Computed values

| Crystal | System | Method | Remark | Result |
|---|---|---|---|---|
| ligand-exchange equilibrium [Pt(OH)4(H2O)2] + CH3N5 ⇌ [Pt(CH3N5)(OH)4(H2O)] + H2O in water | ligand, in any protonation state: 5-aminotetrazolate | ωB97M-V/SMD//B3LYP-D4 with 12 explicit outer waters plus a DLPNO-CCSD(T) correction found without them | not checked against measurements, and ωB97M-V/SMD's mean absolute error on binding constants is 2.5 log units | logarithm of the equilibrium constant (log_10 K) at 25 °C 7.5 |
| aqueous ligand substitution [Sb(OH)6]⁻ + C2H4O2 → [Sb(C2H3O2)(OH)5]⁻ + H2O | ligand, in any protonation state: acetate | DLPNO-CCSD(T)/CBS//B3LYP-D4 plus ωB97M-V/SMD solvation with no outer waters | not checked against measurements, and ωB97M-V/SMD's mean absolute error on binding constants is 9.3 log units | logarithm of the equilibrium constant (log_10 K) at 25 °C 0.8 |
| the aqueous equilibrium [Ge(OH)4] + C6H6O ⇌ [Ge(C6H5O)(OH)3(H2O)] | ligand, in any protonation state: phenolate | PBE0-D3(BJ)/SMD//B3LYP-D4 with no outer waters | not checked against measurements, and ωB97M-V/SMD's mean absolute error on binding constants is 9.3 log units | logarithm of the equilibrium constant (log_10 K) at 25 °C -7.6 |
| the aqueous equilibrium [Zr(OH)4(H2O)2] + C6H6O3 ⇌ [Zr(C6H5O3)(OH)3(H2O)] + 2 H2O | ligand, in any protonation state: maltolate | ωB97M-V/SMD//B3LYP-D4 with 12 explicit outer waters | not checked against measurements, and ωB97M-V/SMD's mean absolute error on binding constants is 2.5 log units | logarithm of the equilibrium constant (log_10 K) at 25 °C 7.1; ΔG°_rxn(25 °C) -40.3 kJ mol⁻¹ |
| uptake of one C6H5NO2 molecule by [Zr(OH)4(H2O)2](aq) to produce [Zr(C6H4NO2)(OH)3(H2O)](aq) with loss of 2 H2O | ligand, in any protonation state: picolinate | ωB97M-V/SMD//B3LYP-D4 with 12 explicit outer waters | not checked against measurements, and ωB97M-V/SMD's mean absolute error on binding constants is 2.5 log units | logarithm of the equilibrium constant (log_10 K) at 25 °C 7.0; ΔG°_rxn(25 °C) -40.0 kJ mol⁻¹ |
| Ru(OH)4(H2O)2(aq) + H⁺ + NO3⁻ = Ru(NO3)(OH)3(H2O)2(aq) + H2O | ligand, in any protonation state: nitrate | ωB97M-V/C-PCM//B3LYP-D4 with no outer waters and a literature proton hydration energy | not checked against measurements, and ωB97M-V/SMD's mean absolute error on binding constants is 9.3 log units | logarithm of the equilibrium constant (log_10 K) at 25 °C 4.2 |
| ligand-exchange equilibrium [As(C2H3O2)(OH)2] + C2H4O2 ⇌ [As(C2H3O2)2(OH)] + H2O in water | ligand, in any protonation state: acetate | ωB97M-V/SMD//B3LYP-D4 with no outer waters | not checked against measurements, and ωB97M-V/SMD's mean absolute error on binding constants is 9.3 log units | logarithm of the equilibrium constant (log_10 K) at 25 °C -3.7; ΔG°_rxn(25 °C) 21.1 kJ mol⁻¹ |
| the aqueous equilibrium [Ge(C3H2O4)(OH)3(H2O)]⁻ + C3H4O4 ⇌ [Ge(C3H2O4)2(OH)(H2O)]⁻ + 2 H2O | ligand, in any protonation state: malonate | r2SCAN-D4/SMD//B3LYP-D4 with no outer waters | not checked against measurements, and ωB97M-V/SMD's mean absolute error on binding constants is 9.3 log units | logarithm of the equilibrium constant (log_10 K) at 25 °C 6.1 |